First-principles data

LAK on r²SCAN geometries predicts that an In atom (neighbours O at 2.13, 2.16, 2.18, 2.20, 2.24 and 2.42 Å; nearest metal Zn at 3.27 Å; 3.95 Å from the defect) at an O vacancy holding one H (charge 0; as H on metal; the missing O was bonded to 2 In and 1 Ga; nearest metals Ga at 1.7 Å, In at 2.6 Å, Ga at 2.9 Å, Zn at 3.2 Å and Ga at 3.5 Å) in low-density amorphous InGaZnO4 (5.53 g/cm³) (remark: not checked against measurements; a learned potential made the glass; it may ionize in a larger cell; the isotropic part lacks core polarization; this form is never the stable one in HSE06) has an isotropic ¹¹⁵In hyperfine coupling of 130 MHz, a principal ¹¹⁵In hyperfine value (smallest in size) of 127 MHz, a principal ¹¹⁵In hyperfine value (middle in size) of 128 MHz and a principal ¹¹⁵In hyperfine value (largest in size) of 134 MHz.
LAK on r²SCAN geometries gives an In atom (neighbours O at 2.15, 2.15, 2.20 and 2.48 Å; nearest metal Zn at 2.93 Å; 3.68 Å from the defect) with the most spin in its sphere at an O vacancy holding one H (charge 0; as H on metal; the missing O was bonded to 3 In and 1 Zn; nearest metals Zn at 1.6 Å, In at 2.1 Å, In at 2.2 Å, In at 3.6 Å and In at 3.6 Å) in amorphous In-Ga-Zn-O (In:Ga:Zn = 4:1:1) (remark: not checked against measurements; a learned potential made the glass; the isotropic part lacks core polarization; this form is never the stable one in HSE06) an isotropic ¹¹⁵In hyperfine coupling of 4881 MHz, a principal ¹¹⁵In hyperfine value (smallest in size) of 4779 MHz, a principal ¹¹⁵In hyperfine value (middle in size) of 4781 MHz and a principal ¹¹⁵In hyperfine value (largest in size) of 5081 MHz.
HSE06 on r²SCAN geometries gives an In atom (neighbours O at 2.09, 2.09, 2.13, 2.23 and 2.40 Å; nearest metal Zn at 3.02 Å; 5.68 Å from the defect) at an O vacancy (charge +1; the missing O was bonded to 1 Ga and 2 Zn; nearest metals Zn at 1.8 Å, Ga at 1.8 Å, Ga at 2.8 Å, Zn at 2.9 Å and Zn at 3.4 Å) in amorphous In-Ga-Zn-O (In:Ga:Zn = 1:3:6) (remark: not checked against measurements; a learned potential made the glass; it may ionize in a larger cell; this method's Ga and In couplings were 30 to 70% too small in two measured radicals; the isotropic part lacks core polarization; this form is never the stable one in HSE06) an isotropic ¹¹⁵In hyperfine coupling of 46.3 MHz, a principal ¹¹⁵In hyperfine value (smallest in size) of 45.8 MHz, a principal ¹¹⁵In hyperfine value (middle in size) of 45.9 MHz and a principal ¹¹⁵In hyperfine value (largest in size) of 47.3 MHz.
HSE06 on r²SCAN geometries predicts that an In atom (neighbours O at 2.06, 2.12 and 2.12 Å; nearest metal In at 3.26 Å; 3.37 Å from the defect) with the most spin in its sphere at an O vacancy holding one H (charge 0; as H on metal; the missing O was bonded to 2 In and 1 Ga; nearest metals Ga at 1.9 Å, In at 2.2 Å, In at 2.3 Å, In at 3.4 Å and In at 3.5 Å) in amorphous ternary oxide containing indium and gallium in a mole ratio of 2 to 1 (remark: not checked against measurements; a learned potential made the glass; this method's Ga and In couplings were 30 to 70% too small in two measured radicals; the isotropic part lacks core polarization; this form is never the stable one in HSE06) has an isotropic ¹¹⁵In hyperfine coupling of 5544 MHz, a principal ¹¹⁵In hyperfine value (smallest in size) of 5441 MHz, a principal ¹¹⁵In hyperfine value (middle in size) of 5447 MHz and a principal ¹¹⁵In hyperfine value (largest in size) of 5745 MHz.
LAK on r²SCAN geometries gives an In atom (neighbours O at 2.03, 2.06, 2.08 and 2.12 Å; nearest metal Zn at 3.11 Å; 2.55 Å from the defect) at an O vacancy (charge +1; the missing O was bonded to 1 In, 1 Ga and 1 Zn; nearest metals Ga at 1.9 Å, Zn at 2.3 Å, In at 2.5 Å, Ga at 3.2 Å and Zn at 3.2 Å) in amorphous In-Ga-Zn oxide (In:Ga:Zn = 1:2:1) (remark: not checked against measurements; a learned potential made the glass; the isotropic part lacks core polarization; this form is never the stable one in HSE06) an isotropic ¹¹⁵In hyperfine coupling of 205 MHz, a principal ¹¹⁵In hyperfine value (smallest in size) of 200 MHz, a principal ¹¹⁵In hyperfine value (middle in size) of 201 MHz and a principal ¹¹⁵In hyperfine value (largest in size) of 215 MHz.
LAK on r²SCAN geometries predicts that an In atom (neighbours O at 2.10, 2.13, 2.14, 2.15 and 2.18 Å; nearest metal Ga at 2.98 Å; 7.6 Å from the defect) at an O vacancy holding one H (charge 0; as H on metal; the missing O was bonded to 1 In, 1 Ga and 2 Zn; nearest metals Zn at 1.7 Å, Zn at 1.9 Å, Ga at 2.2 Å, In at 2.4 Å and Ga at 3.5 Å) in amorphous In-Ga-Zn-O (In:Ga:Zn = 1:4:1) (remark: not checked against measurements; a learned potential made the glass; the isotropic part lacks core polarization; this form is never the stable one in HSE06) has an isotropic ¹¹⁵In hyperfine coupling of 65.4 MHz, a principal ¹¹⁵In hyperfine value (smallest in size) of 62.5 MHz, a principal ¹¹⁵In hyperfine value (middle in size) of 63.4 MHz and a principal ¹¹⁵In hyperfine value (largest in size) of 70.3 MHz.
HSE06 on r²SCAN geometries gives an In atom (neighbours O at 2.12, 2.14, 2.15 and 2.23 Å; nearest metal Zn at 3.12 Å; 2.04 Å from the defect) with the most spin in its sphere at an O vacancy (charge +1; the missing O was bonded to 2 In and 1 Zn; nearest metals Zn at 2.0 Å, In at 2.0 Å, In at 2.0 Å, In at 3.6 Å and Zn at 3.6 Å) in amorphous ternary oxide containing indium and zinc in a mole ratio of 2 to 1 (remark: not checked against measurements; a learned potential made the glass; the structure isn't a minimum in HSE06; it may ionize in a larger cell; this method's Ga and In couplings were 30 to 70% too small in two measured radicals; the isotropic part lacks core polarization; this form is never the stable one in HSE06) an isotropic ¹¹⁵In hyperfine coupling of 4328 MHz, a principal ¹¹⁵In hyperfine value (smallest in size) of 4233 MHz, a principal ¹¹⁵In hyperfine value (middle in size) of 4237 MHz and a principal ¹¹⁵In hyperfine value (largest in size) of 4513 MHz.
HSE06 on r²SCAN geometries gives an In atom (neighbours O at 2.13, 2.20, 2.21, 2.23, 2.23 and 2.25 Å; nearest metal Zn at 3.08 Å; 4.31 Å from the defect) at interstitial H (charge 0; as H on metal; nearest metals Zn at 1.7 Å, In at 2.5 Å, Ga at 2.6 Å, In at 2.7 Å and In at 2.7 Å) in amorphous In-Ga-Zn-O (In:Ga:Zn = 2:1:1) (remark: a learned potential made the glass; this method's Ga and In couplings were 30 to 70% too small in two measured radicals; the isotropic part lacks core polarization; this form is never the stable one in HSE06) an isotropic ¹¹⁵In hyperfine coupling of -44.3 MHz, a principal ¹¹⁵In hyperfine value (smallest in size) of -41.1 MHz, a principal ¹¹⁵In hyperfine value (middle in size) of -45.6 MHz and a principal ¹¹⁵In hyperfine value (largest in size) of -46.1 MHz.